Task: estimate the HSE06 result for interstitial Ta in β-Si3N4 (P63/m) (charge +3, spin 1, about S6 symmetry, nucleus: N with 3 Si at 1.78 to 1.80 Å and 1 Ta at 2.34 Å, 2.34 Å from the atom with the most spin, mean of 6 alike).
Answer: smallest-magnitude principal value of the ¹⁴N hyperfine tensor -0.43 MHz, ¹⁴N A-tensor eigenvalue of intermediate magnitude -0.92 MHz, A(¹⁴N) principal value (largest in magnitude) -1.81 MHz and core polarisation term of the ¹⁴N isotropic HFCC 0.25 MHz